First-principles data

rhombohedral CaMg₂Pt₉ (R3̄m), neutral platinum vacancy (V_Pt) (12-fold site), 36-atom cell, from the pure elements; hybrid DFT (HSE06) (remark: doubtful: it includes the strain energy of another functional's geometry); defect formation energy: 0.78 eV
monoclinic SrAuSbTe₃ (P2₁/m); DFT (r2SCAN); ΔEf: -0.67 eV per atom
monoclinic ordered In₀.₄Ga₀.₆P₀.₂Sb₀.₈ (Cm), neutral indium vacancy (V_In) (site 1 of 2), 30-atom cell, from the pure elements; vdW-DF-cx (remark: doubtful: it includes the strain energy of another functional's geometry); defect formation energy: 1.12 eV
tetragonal ordered Sr₀.₅Ca₀.₅CrO₄ (I4̄m2), neutral oxygen vacancy (V_O) (site 2 of 2), 36-atom cell; r2SCAN+rVV10; net spin magnetic moment per cell: 2 μ_B; largest on-site spin moment: 1.403 μ_B
(112̄0) rhombohedral NiTeS₂ surface (R3̄m), 6.8 Å film; DFT-PBEsol; work function: 5.16 eV
Ga5Al3Se4S4 (P3m1), P substituting for S (site 1 of 4), 1 in 12; r2SCAN+D3(BJ); energy of substitution: 2.12 eV
tetragonal RuPt₁₂Pd₃ (P4/mmm), gallium substitutional on platinum (Ga_Pt) (site 3 of 5), 1 in 24; HSE12; density of states within about 0.4 eV of the Fermi energy: 0.846 states/eV per atom
La6PS5 (C2/m); DFT (r2SCAN); ΔEf: -2.38 eV per atom
(110) orthorhombic Cu₂HgGeS₂Te₂ surface (Fmm2), 5.8 Å film; hybrid DFT (HSE06); computed lowest direct bandgap: 1.312 eV
tetragonal TiZrCN (P4mm); DFT (r2SCAN); a-axis lattice constant: 3.180 Å; unit-cell parameter c: 8.975 Å
Ti3Nb (Amm2), (010) surface, 6.3 Å film; DFT-PBEsol; density of states within about 0.2 eV of the Fermi energy: 1.762 states/eV per atom
Sc4Pd5Ag (P4/mmm); PET-OMat-S (machine-learned potential); ΔEf: -0.79 eV per atom
(100) tetragonal WNi₃ surface (I4/mmm), 7.1 Å film; MEAM (force field); surface energy γ: 2.10 J m⁻²
tetragonal In₃PAs₂ (I4̄m2); PET-MAD-S 1.6+D3(BJ) (machine-learned potential); Voigt–Reuss–Hill shear modulus: 25.52 GPa; VRH-averaged elastic modulus E: 67.11 GPa; stiffness matrix element C11: 100.5 GPa; stiffness matrix element C12: 30.57 GPa; stiffness matrix element C13: 50.08 GPa; stiffness matrix element C33: 81.83 GPa
trigonal LaRhSn (P31m); DFT (r2SCAN); a-axis lattice constant: 7.508 Å; unit-cell parameter c: 4.245 Å
(112̄0) rhombohedral Ru₂RhCoAl₄ surface (R3m), 4.2 Å film; DFT (r2SCAN) (remark: doubtful: it includes the strain energy of another functional's geometry); surface energy γ: 2.41 J m⁻²